Simulation summary

formula; case; functional; remark; result
hydroxylated (101) surface of α-cristobalite SiO2, 4.9 OH nm⁻², all single silanols; "reaction O-AlMeCl* + OH → O-AlCl(OH)* + Me (ligand's substitution by a radical; following O-H* + AlMe2Cl → O-AlMeCl* + CH4; the grafted Al is bonded to one O and one OH of the surface), A = 1.63 nm² per surface cell"; HSE06-D3(BJ)//r2SCAN+rVV10; "not checked against measurements; the surface has already gained unpaired spins"; E_ads of the unreacted molecule (negative = bound) -1.44 eV
(111)-oriented germanium in which every top surface atom carries one H atom; etch step (*Ge)SiH(OH)2 + HF(g) → *GeH + SiHF(OH)2(g) (HF breaking the last Si-Ge back bond), simulation cell of 1.25 nm²; r2SCAN+rVV10; not checked against measurements; "adsorption energy ΔE_ads of the unreacted species (more negative = more strongly bound) -0.50 eV; overall reaction energy (isolated reactants to isolated products) -1.24 eV; E(adsorbed products) − E(separated reactants) -1.42 eV; desorption energy of the gas-phase product 0.17 eV"